Calculations on tetragonal SnZn₄La₂Ge₃ (P-4m2) with r²SCAN yield a DOS(E_F) of 0.31 per eV per atom.

Calculations on orthorhombic Ga₂Au₂Ba₃ (Immm) with r²SCAN yield a DOS(E_F) of 0.53 per eV per atom.

Calculations on tetragonal AuMoTi₂ (P4/mmm) with r²SCAN yield a DOS(E_F) of 0.79 per eV per atom.

Calculations on monoclinic In₅Zn₂Sc₄ (P2/m) with r²SCAN yield a DOS(E_F) of 0.62 per eV per atom.